Relaxed structures from a DFT study of the reaction N2H4* → 2 NH2* on Ru(10-15) precovered with 0.6 cymene per nm²

They can include metastable forms and reference structures, such as a clean host or a free molecule. Learned potentials proposed many of the starting structures, and made any amorphous part.

A slab (C10H14Ru100), relaxed in rev-vdW-DF2 with the first 50 atoms held:
124
Lattice="14.2115 0 0 -6.4626 11.9131 0 0 0 25" pbc="T T F"
Ru 7.378 0.919 6
Ru 6.086 3.301 6
Ru 4.793 5.684 6
Ru 3.501 8.067 6
Ru 2.208 10.449 6
Ru 0.273 0.148 6.134
Ru -1.02 2.53 6.134
Ru -2.312 4.913 6.134
Ru -3.605 7.296 6.134
Ru -4.897 9.678 6.134
Ru 4.793 1.058 6.803
Ru 3.501 3.441 6.803
Ru 2.208 5.824 6.803
Ru 0.916 8.206 6.803
Ru -0.377 10.589 6.803
Ru 11.899 0.287 6.937
Ru 10.607 2.67 6.937
Ru 9.314 5.053 6.937
Ru 8.022 7.435 6.937
Ru 6.729 9.818 6.937
Ru 2.208 1.198 7.607
Ru 0.916 3.581 7.607
Ru -0.377 5.963 7.607
Ru -1.669 8.346 7.607
Ru -2.962 10.729 7.607
Ru 9.314 0.427 7.741
Ru 8.022 2.81 7.741
Ru 6.729 5.192 7.741
Ru 5.437 7.575 7.741
Ru 4.144 9.957 7.741
Ru -0.377 1.338 8.411
Ru -1.669 3.72 8.411
Ru -2.962 6.103 8.411
Ru -4.254 8.485 8.411
Ru -5.547 10.868 8.411
Ru 6.729 0.567 8.544
Ru 5.437 2.949 8.544
Ru 4.144 5.332 8.544
Ru 2.852 7.714 8.544
Ru 1.559 10.097 8.544
Ru 11.25 1.477 9.214
Ru 9.957 3.86 9.214
Ru 8.665 6.242 9.214
Ru 7.372 8.625 9.214
Ru 6.08 11.008 9.214
Ru 4.144 0.706 9.348
Ru 2.852 3.089 9.348
Ru 1.559 5.471 9.348
Ru 0.267 7.854 9.348
Ru -1.026 10.237 9.348
Ru 8.675 1.619 10.013
Ru 7.379 4.001 10.01
Ru 6.083 6.385 10.005
Ru 4.794 8.773 10.012
Ru 3.504 11.153 10.013
Ru 1.572 0.85 10.121
Ru 0.278 3.236 10.111
Ru -1.015 5.617 10.124
Ru -2.31 7.996 10.123
Ru -3.601 10.377 10.121
Ru 6.08 1.76 10.798
Ru 4.788 4.142 10.797
Ru 3.495 6.522 10.798
Ru 2.204 8.905 10.797
Ru 0.909 11.289 10.797
Ru 13.168 0.979 10.937
Ru 11.884 3.362 10.939
Ru 10.592 5.749 10.946
Ru 9.309 8.138 10.934
Ru 8.003 10.498 10.952
Ru 3.479 1.892 11.647
Ru 0.893 6.651 11.65
Ru -0.405 9.031 11.648
Ru -1.696 11.424 11.65
Ru 10.584 1.116 11.745
Ru 9.291 3.499 11.72
Ru 2.186 4.271 11.651
Ru 7.991 5.864 11.71
Ru 6.696 8.273 11.716
Ru 5.418 10.649 11.738
Ru 0.871 2.028 12.326
Ru -0.414 4.395 12.333
Ru -1.695 6.766 12.332
Ru -2.947 9.2 12.33
Ru -4.303 11.58 12.322
Ru 7.967 1.243 12.474
Ru 6.677 3.627 12.474
Ru 5.382 6.005 12.473
Ru 4.092 8.388 12.473
Ru 2.797 10.772 12.474
Ru 12.592 2.191 13.086
Ru 11.311 4.57 13.112
Ru 9.991 6.959 13.132
Ru 7.413 11.777 13.084
Ru 5.486 1.431 13.236
Ru 4.197 3.816 13.237
Ru 2.9 6.204 13.237
Ru 1.601 8.583 13.234
Ru 8.71 9.374 13.172
Ru 0.315 10.962 13.236
H 10.095 3.854 14.546
H 7.183 6.902 14.789
C 8.1 7.481 14.928
C -3.818 8.986 15.045
H -2.893 9.576 15.061
C 9.317 6.751 15.182
C -3.696 7.546 15.172
C 7.973 8.885 15.166
C -5.049 9.677 15.298
H 8.271 4.926 15.44
H 11.341 4.926 15.444
H 6.987 9.306 15.381
C 10.351 4.423 15.493
H -2.736 7.145 15.502
H -4.224 11.667 15.5
H -5.998 11.593 15.652
C 9.203 5.38 15.826
C -5.057 11.06 15.884
H 10.455 3.619 16.236
H -4.97 11.009 16.984
C 9.061 5.556 17.348
H 8.225 6.229 17.588
H 8.872 4.587 17.834
H 9.979 5.984 17.779
